Simulation summary

## the Si adatom on Rh/Si-terminated B20 RhSi(100), ideal cut, lowest-energy termination
DFT-r2SCAN results
remark: not checked against measurements
Vineyard attempt frequency (along the faster of two perpendicular surface axes): 8.1 THz
magnitude of the saddle's imaginary frequency (along the faster of two perpendicular surface axes): 3.0 THz

## single silicon adatom on the silicon-terminated (011) face of MnP-structured NiSi, unreconstructed surface, lowest-energy termination
DFT-r2SCAN results
remark: not checked against measurements
Vineyard attempt frequency (along [100]): 4.9 THz
magnitude of the saddle's imaginary frequency (along [100]): 2.7 THz

## single Ca adatom on the Al-terminated I4/mmm Al$_4$Ca(112) surface, unreconstructed surface, lowest-energy termination
DFT-r2SCAN results
remark: not checked against measurements
Vineyard attempt frequency (across [-110]): 11 THz
magnitude of the saddle's imaginary frequency (across [-110]): 1.9 THz

## the Zr adatom on Al-terminated D023 Al3Zr(110), ideal cut, lowest-energy termination
DFT-r2SCAN results
remark: not checked against measurements; its lowest form is Zr on Al's site plus Al adatom; a lower path may exist; uses lower magnetic states in which it wasn't relaxed
Vineyard attempt frequency (across [-110]): 32 THz
magnitude of the saddle's imaginary frequency (across [-110]): 2.7 THz